At the HSE06 level, interstitial H near the interface of SiO2 on relaxed Si0.5Ge0.5(001) (1.0 Å into the amorphous SiO2 from interface 2, bonded to 1 Ge + 1 Si at charge +1, bonded to 1 Si at charge -1) (remark: one site in one model) shows an integrated spin density in charge state -1 of 0.00 μ_B, a minimum bond length at the H atom (H–Si bond), charge state -1 of 1.446 Å and an IAO-based partial atomic charge on H at total charge -1 of -0.15 e.

According to HSE06, O-site N with added H close to the a-Al2O3/a-InGaZnO4 interface (6.5 Å into the amorphous InGaZnO4 from interface 1) (remark: one site in one model; the passivant doesn't stay bonded at the defect) has an integrated spin density in charge state +4 of 2 μ_B and a Hirshfeld spin population of the most spin-polarized atom, N, charge state +4 of 0.99 μ_B.

According to HSE06-D3(BJ) on r²SCAN+rVV10 geometries, one B atom on free-standing monolayer h-BN with a 21.8° tilt boundary of pentagons and heptagons, with B-B bonds (the relaxed defect's two sides differ, and one is called the upper, where it lands from above) (remark: bonds of the sheet break open) has a total m_spin of 1 μ_B.

At the r2SCAN level, one extra Sc atom in amorphous SiC:H containing 42% H (charge +1, mean over cells) (remark: the glass is a bond-switching model) shows a total magnetic moment at the transition state of migration of 0.0 μ_B, a shortest interatomic distance to Sc at the migration transition state of 1.86 Å and a strain energy of the glass at the transition state of migration of 3.14 eV.

According to HSE06, a Ge dangling bond (backed by two Ge and one Si) with added F near the interface of SiO2 on relaxed Si0.25Ge0.75(001) (0.5 Å into the Si0.25Ge0.75 from interface 2) (remark: one site in one model) has an integrated spin density in charge state 0 of 0.00 μ_B, a minimum bond length at the F atom (F–Ge bond), charge state 0 of 1.751 Å and an IAO-based partial atomic charge on F at total charge 0 of -0.53 e.

According to HSE06, an As dangling bond (backed by three Ga) with added H near the interface of HfO2 on GaAs(110) (1.1 Å into the GaAs from interface 2, the lower (110) face of GaAs against HfO2) (remark: one site in one model; the passivant doesn't stay bonded at the defect; the defect moves or rebonds away from this site; its depth differs with its charge) has an integrated spin density in charge state -1 of 1 μ_B and a Hirshfeld spin population of the most spin-polarized atom, As, charge state -1 of 0.63 μ_B.

At the HSE06 level, a near-interface Si vacancy, HfO2/SiO2 on (001) Si0.5Ge0.5 strained to the Si lattice (7.4 Å into the Si0.5Ge0.5 from interface 1, the upper (001) face of Si0.5Ge0.5 against SiO2, at a site bonded to 4 Si) (remark: one site in one model) shows an integrated spin density in charge state 0 of 0.00 μ_B and a shortest Si-Si distance across the vacancy in charge state 0 of 2.82 Å.

At the HSE06 level, interstitial H near the interfaces of ZrO2 on an interfacial SiO2 layer on Si(001) (1.4 Å into the amorphous SiO2 from interface 2, the first interface of SiO2 with ZrO2, bonded to 1 O at charge +1, bonded to 3 Zr at charge -1) (remark: one site in one model) shows an integrated spin density in charge state +1 of 0.00 μ_B, a minimum bond length at the H atom (H–O bond), charge state +1 of 0.971 Å and an IAO-based partial atomic charge on H at total charge +1 of 0.41 e.

According to HSE06, interstitial C near the interface of amorphous Al2O3 on amorphous InGaZn4O7 (3.5 Å into the amorphous InGaZn4O7 from interface 2, bonded to 3 O at charge +4, bonded to 1 In + 2 O at charge +2) (remark: one site in one model) has an integrated spin density in charge state +2 of 0.00 μ_B, a minimum bond length at the C atom (C–O bond), charge state +2 of 1.257 Å and an IAO-based partial atomic charge on C at total charge +2 of 0.31 e.

At the HSE06 level, an N vacancy with added H near the Al2SiO5/GaN(0001) interface (0.8 Å into the GaN from interface 2, the N face, (000-1), of GaN against Al2SiO5) (remark: one site in one model) shows an integrated spin density in charge state +1 of 1 μ_B, a minimum bond length at the H atom (H–Ga bond), charge state +1 of 1.639 Å, an IAO-based partial atomic charge on H at total charge +1 of -0.10 e and a Hirshfeld spin population of the most spin-polarized atom, Ga, charge state +1 of 0.20 μ_B.

According to HSE06, free-standing 2H-MoS2 monolayer with Zn at the S site (remark: such sites, shapes and spins missed their lab check) has a net spin polarization N_↑ − N_↓ in the -1 charge state of 1 μ_B, a minimum Zn–Mo distance for defect charge -1 of 2.57 Å and a Bader charge on Zn (q = -1) of 0.38 e.

At the HSE06 level, the N_O substitutional defect near the SiO2/Al0.25Ga0.75N interface, polar-face model (2.5 Å into the amorphous SiO2 from interface 2, the N face, (000-1), of Al0.25Ga0.75N against SiO2, at a site bonded to 2 Si) (remark: one site in one model) shows an integrated spin density in charge state +3 of 0.00 μ_B, a minimum bond length at the N atom (N–O bond), charge state +3 of 1.183 Å and an IAO-based partial atomic charge on N at total charge +3 of -0.05 e.

According to HSE06, a Ga vacancy near the interface of Al2O3 on Ga-terminated GaAs(001) (3.2 Å into the GaAs from interface 1, the upper cation-terminated (001) face of GaAs against Al2O3, at a site bonded to 4 As) (remark: one site in one model) has an integrated spin density in charge state -1 of 0.00 μ_B and a shortest As-As distance across the vacancy in charge state -1 of 2.55 Å.

At the HSE06 level, an O vacancy plus H close to the interface between amorphous Al2O3 and β-phase Ga2O3(-201) (0.7 Å into the amorphous Al2O3 from interface 2) (remark: one site in one model) shows an integrated spin density in charge state +1 of 0.00 μ_B, a minimum bond length at the H atom (H–Ga bond), charge state +1 of 1.715 Å and an IAO-based partial atomic charge on H at total charge +1 of -0.21 e.

At the HSE06 level, a Si vacancy with added 2 H near the interface of HfO2/SiO2 on Si(001) (3.0 Å into the Si from interface 1, the upper (001) face of Si against SiO2) (remark: one site in one model) shows an integrated spin density in charge state -2 of 0.00 μ_B.

At the HSE06 level, hydrogen interstitial close to the amorphous HfO2/amorphous Al2O3 interface (2.7 Å into the amorphous HfO2 from interface 1, bonded to 1 O at charge +1, bonded to 2 Hf at charge -1) (remark: one site in one model; its depth differs with its charge) shows an integrated spin density in charge state +1 of 0.00 μ_B, a minimum bond length at the H atom (H–O bond), charge state +1 of 0.973 Å and an IAO-based partial atomic charge on H at total charge +1 of 0.38 e.